Calculated properties

HISS gives a Ca$_{2}$LaN$_{2}$(11-20) slab (R-3m) (slab thickness = 5.5 Å) a WF of 2.23 eV.

DFT (PBEsol) gives a TaRh$_{2}$(001) slab (Cmcm) (slab thickness = 7.8 Å) a surface energy of 2.86 J/m^2.

HSE06 hybrid DFT gives the (010) surface of silver indium ditelluride (AgInTe$_{2}$) (Pna2$_{1}$) (slab thickness = 4.5 Å) an E$_{vac}$ − E$_{VBM}$ of 5.96 eV.

HSE06 hybrid DFT predicts that LaCe$_{3}$Pt$_{16}$In$_{4}$ (P-43m) has a calculated band gap of 0.00 eV.

MACE-MPA-0 (machine-learned potential) gives InCuSnS$_{3}$ (Ama2) a volume of 21.4 Å^3/atom.

r2SCAN meta-GGA predicts that Cl$_{\mathrm{S}}$ in Cu$_{2}$Al$_{2}$STe$_{3}$ (C2) (on 1 of 4 sublattice sites) has a unit-cell edge length a of 13.19 Å, a b-axis lattice constant of 5.851 Å, a c-axis length of 5.942 Å, a doped-site bond distance d$_{avg}$, averaged over the 4 nearest neighbours of 2.740 Å and a per-atom volume change ΔV/V$_{0}$ of 2.527 %.

HSE06 hybrid DFT gives Si$_{\mathrm{As}}$ in InAsS (P2$_{1}$/m) (on 1 of 8 sublattice sites) a calculated gap between the highest occupied and lowest unoccupied levels of 0.000 eV.

BEEF-vdW gives TaTiNb$_{2}$Zn$_{12}$ (I4/mmm) a density of states within about 0.4 eV of the Fermi energy of 0.456 states/eV per atom.

HSE06 hybrid DFT predicts that Se substituting for O (next to 1 Mg and 3 Ti) in karrooite (MgTi2O5) (Cmcm) (1 in 30) has a calculated widest DOS gap near the Fermi level E$_{F}$ of 3.093 eV and a calculated gap between the highest occupied and lowest unoccupied levels of 3.093 eV. Experimentally, undoped MgTi2O5 (Cmcm) has a band gap of 3.6 eV (298 K).

r2SCAN meta-GGA gives a neutral La vacancy (14-fold site) in La3AgN (Cmcm) (30-atom cell) a density of states within about 0.4 eV of the Fermi energy of 0.852 states/eV per atom.

MS-PBEl gives the (100) surface of Ga5As3Sb2 (I-4m2) (8.3 Å film) (remark: doubtful: it includes the strain energy of another functional's geometry) a surface energy of 0.52 J/m^2.

HSE06 hybrid DFT gives Na$_{3}$VTe$_{4}$ (R3m) a calculated band gap of 0.87 eV.

r2SCAN meta-GGA predicts that Zr$_{4}$GaB (P4/mcc) has a density of states within about 0.4 eV of the Fermi energy of 0.996 states/eV per atom.

SOGGA gives neutral v$_{\mathrm{Ni}}$ (13-fold site) in Ni$_{7}$Cu$_{2}$ (P-62m) (calculated in a cell of 27 atoms) a density of states within about 0.4 eV of the Fermi energy of 1.506 states/eV per atom, a spin polarisation of the electronic states near the Fermi level of -57.75 %, a total spin magnetic moment of the cell of 10.85 Bohr magnetons and a maximum atom-resolved spin moment of 0.673 Bohr magnetons.

r2SCAN meta-GGA predicts that neutral v$_{\mathrm{Y}}$ in YInSe$_{3}$ (R3c) (calculated in a cell of 30 atoms) has a total spin magnetic moment of the cell of 1 Bohr magnetons and a maximum atom-resolved spin moment of 0.298 Bohr magnetons.

r2SCAN+D3(BJ) gives Bi$_{\mathrm{S}}$ in α-mercury(II) sulfide (on 1 of 12 sublattice sites) a total spin magnetic moment of the cell of 0.999 Bohr magnetons and a maximum atom-resolved spin moment of 0.322 Bohr magnetons.

rMS-RPBEl predicts that the (111) surface of elemental iron (Fe) (Fm-3m) (slab thickness = 5.9 Å) (remark: doubtful) has a net spin moment of 2.81 μB/atom.

HSEsol predicts that an atomically thin sheet of TaSnSSe$_{3}$ (Pm) (4-layer slab) (remark: doubtful) has a WF of 5.31 eV.

DFT (PBEsol) predicts that the (110) surface of La4Ag3Cu (P4/mmm) (13.1 Å film) has a WF of 2.88 eV.

HSE06 hybrid DFT predicts that Mg substituting for Si in Pt2Si (I4/mmm) (1 in 8) (remark: doubtful) has a density of states within about 0.4 eV of the Fermi energy of 0.231 states/eV per atom.

r2SCAN+SOC predicts that a Ra$_{2}$AuO$_{3}$(001) slab (Immm) (slab thickness = 6.7 Å) has a WF of 1.32 eV.

DFT (PBEsol) gives a Rb$_{2}$CaCl$_{2}$I$_{2}$(100) slab (I4/mmm) (slab thickness = 10.6 Å) a surface energy of 0.19 J/m^2.

PET-OMat-S (machine-learned potential) gives Ag$_{2}$SiTe$_{3}$ (Cmc2$_{1}$) a volume of 31.3 Å^3/atom.

optPBE-vdW predicts that neutral v$_{\mathrm{O}}$ (site 1 of 3) in barium manganese trioxide (BaMnO$_{3}$) (R3m) (calculated in a cell of 30 atoms) has a total spin magnetic moment of the cell of 6.001 Bohr magnetons and a maximum atom-resolved spin moment of 3.137 Bohr magnetons.

r2SCAN meta-GGA gives the (010) surface of CaScCuSe3 (P21/m) (7.7 Å film) an electron affinity (EA) of 3.50 eV.

HSE06 hybrid DFT gives a neutral Mg vacancy in MgZrGa6 (P4/mmm) (32-atom cell) a density of states within about 0.4 eV of the Fermi energy of 0.316 states/eV per atom.

HISS gives an atomically thin sheet of AgHS (Aem2) (1 ML) a calculated band gap of 3.15 eV.

TM predicts that neutral v$_{\mathrm{Pt}}$ (site 3 of 4) in ZrTi$_{2}$Pt$_{9}$ (P4/mmm) (24-atom supercell, referenced to the pure elements) (remark: doubtful: it includes the strain energy of another functional's geometry) has a formation energy E$_{f}$ of 2.73 eV.

HSE06 hybrid DFT gives AcZnPO (P4/nmm) a calculated widest DOS gap near the Fermi level E$_{F}$ of 1.302 eV and a calculated gap between the highest occupied and lowest unoccupied levels of 1.302 eV.

r2SCAN+D3(BJ)-ATM predicts that a BaIr$_{2}$Sn$_{2}$(100) slab (P4/nmm) (slab thickness = 4.5 Å) has a density of states within about 0.2 eV of the Fermi energy of 0.519 states/eV per atom.

SevenNet-l3i5 (machine-learned potential) predicts that MgB$_{2}$GeO$_{6}$ (R-3) has a C$_{44}$ of 61.54 GPa and an isotropic Poisson ratio (VRH) of 0.244.

r2SCAN meta-GGA gives V2MoSe6 (C2/m) (remark: doubtful) a density of states within about 0.2 eV of the Fermi energy of 0.314 states/eV per atom.